Calculated properties

Calculations on neutral Zr on the Ti site (Zr_Ti) in TiZrHfN3 [P3m1] (24 atoms per supercell) with DFT (LDA) yield a density of states within about 0.4 eV of the Fermi level of 0.327 states/eV per atom.
With optB88-vdW, we obtain for NbZrCN [P4/mmm] a density of states within about 0.4 eV of the Fermi level of 0.387 states/eV per atom.
With DFT (LDA), we obtain for Br incorporated on the Te sublattice (Br_Te) (next to 3 W) in WTaTe4 [P-6m2] (doped with 6.25% bromine and biaxially strained by -3% in the (0001) plane) (remark: doubtful: the cells may differ in a second way, such as a distortion that only some of them made, so their differences needn't come from the stated change) a density of states within about 0.4 eV of the Fermi level of 0.456 states/eV per atom.
Calculations on BaNa4K [P-6m2] with PBE+D3(BJ) yield a density of states within about 0.4 eV of the Fermi level of 0.750 states/eV per atom.
With DFT-PBE, we obtain for a neutral vacancy on the N sublattice (V_N) (next to 3 Hf and 3 Nb) in MoNbHf2N4 [P-6m2] (32 atoms per supercell) a density of states within about 0.4 eV of the Fermi level of 0.468 states/eV per atom.
With DFT-PBEsol, we obtain for Nb4Ta2C3N3 [P3m1] a density of states within about 0.4 eV of the Fermi level of 0.392 states/eV per atom.
Calculations on Te incorporated on the As sublattice (Te_As) (next to 4 In) in GaIn2As2Sb [P3m1] (1 out of 8) with DFT (LDA) yield a density of states within about 0.4 eV of the Fermi level of 0.133 states/eV per atom.
With GFN1-xTB (tight binding), we obtain for ordered Ge0.25Si0.75 [R-3m] a density of states within about 0.4 eV of the Fermi level of 0.717 states/eV per atom.
With DFT-PBE, we obtain for SiGe5C2 [P-42m] (remark: doubtful) a density of states within about 0.4 eV of the Fermi level of 0.111 states/eV per atom.
With rev-vdW-DF2, we obtain for Ge2SbGaTe5 [P3m1] a density of states within about 0.4 eV of the Fermi level of 0.390 states/eV per atom.
Calculations on a neutral Sb-on-Ga antisite in InGaAsSb [R3m] (52-atom cell) with DFT-PBE yield a density of states within about 0.4 eV of the Fermi level of 0.103 states/eV per atom.
With r²SCAN+rVV10, we obtain for a neutral Ti vacancy (site 2 of 2) in Ti4MoN5 [C2/m] (30-atom cell) a density of states within about 0.4 eV of the Fermi level of 0.326 states/eV per atom.
With rSCAN, we obtain for Fe3Ni [Fm-3m] a density of states within about 0.4 eV of the Fermi level of 0.661 states/eV per atom, a spin polarisation near the Fermi level of -57.61 % and a largest spin moment on one atom of 2.946 μB.
Calculations on a sheet of ReSSe with DFT-PBEsol yield a density of states within about 0.4 eV of the Fermi level of 0.569 states/eV per atom.
With LAK, we obtain for TaSiC2 [P-4m2] a density of states within about 0.4 eV of the Fermi level of 0.500 states/eV per atom.
Calculations on Ni2YGe2 [I4/mmm] with DFT-r2SCAN yield a density of states within about 0.4 eV of the Fermi level of 0.622 states/eV per atom.
With DFT-PBE, we obtain for a neutral vacancy on the W sublattice (V_W) in MoW2N3 [P-6m2] ((0001)-oriented, in-plane biaxial strain of +2%, supercell size 24 atoms) a density of states within about 0.4 eV of the Fermi level of 0.465 states/eV per atom.
Calculations on SnSiTe [P4/nmm] with r²SCAN+rVV10+SOC yield a density of states within about 0.4 eV of the Fermi level of 0.381 states/eV per atom.
Calculations on Ni incorporated on the Co sublattice (Ni_Co) in AlCoIr2 [P-3m1] (1 out of 8) with DFT-PBE yield a density of states within about 0.4 eV of the Fermi level of 0.850 states/eV per atom, a spin polarisation near the Fermi level of -0.01 %, a net spin moment of the cell of 0.798 μB and a largest spin moment on one atom of 1.771 μB.
Calculations on CuCaO2 [P4/mmm] with PBE+U yield a density of states within about 0.4 eV of the Fermi level of 0.177 states/eV per atom.
Calculations on neutral C on the Si site (C_Si) (next to 4 Ge) in Si3CGe2 [P3m1] (24 atoms per supercell) with SCAN yield a density of states within about 0.4 eV of the Fermi level of 0.109 states/eV per atom.
Calculations on Al incorporated on the Si sublattice (Al_Si) (4-fold site) in Si2CGe [P3m1] (1 out of 18) with DFT-PBE (remark: doubtful) yield a density of states within about 0.4 eV of the Fermi level of 0.249 states/eV per atom.
With DFT-PBEsol, we obtain for Ag substituting for Ni (site 1 of 4) in Ti4Ni4GeSi3 [Pm] (12.5% Ag) (remark: doubtful: the average over energy may be far from the value at the Fermi level itself, and can even change the other way) a density of states within about 0.4 eV of the Fermi level of 0.547 states/eV per atom.
Calculations on WTi2Si6 [C222] with PBEsol+SOC yield a density of states within about 0.4 eV of the Fermi level of 0.303 states/eV per atom.
With DFT-r2SCAN, we obtain for Si incorporated on the C sublattice (Si_C) (next to 2 Mo, 1 Nb and 3 Zr) in MoNbZr2C4 [P-1] (1 out of 16) a density of states within about 0.4 eV of the Fermi level of 0.331 states/eV per atom.
With TPSS, we obtain for W incorporated on the Zr sublattice (W_Zr) in TiZr2HfN4 [P4/mmm] (12.5% W-doped) a density of states within about 0.4 eV of the Fermi level of 0.374 states/eV per atom.
With DFT-PBE, we obtain for Ga incorporated on the Ge sublattice (Ga_Ge) (next to 5 Si, 2 Ta and 3 W) in WTaGe2Si2 [Amm2] (1 out of 12) a density of states within about 0.4 eV of the Fermi level of 0.274 states/eV per atom.
With DFT-r2SCAN, we obtain for NiAs-type BiNi (11-20) (6.2 Å slab) a density of states within about 0.4 eV of the Fermi level of 0.727 states/eV per atom.
Calculations on IrRhCu6 [P-6m2] with DFT-PBEsol yield a density of states within about 0.4 eV of the Fermi level of 0.827 states/eV per atom.
With DFT-PBEsol, we obtain for a neutral vacancy on the Ge sublattice (V_Ge) (site 4 of 6) in Ge3C [P3m1] (32 atoms per supercell) (remark: doubtful) a density of states within about 0.4 eV of the Fermi level of 0.198 states/eV per atom.
With DFT-PBEsol, we obtain for Hf incorporated on the Lu sublattice (Hf_Lu) in rock-salt BiLu (25% Hf-doped) a density of states within about 0.4 eV of the Fermi level of 0.318 states/eV per atom.
With DFT (LDA), we obtain for ordered Hf0.2Ti0.8N [C2/m] a density of states within about 0.4 eV of the Fermi level of 0.392 states/eV per atom.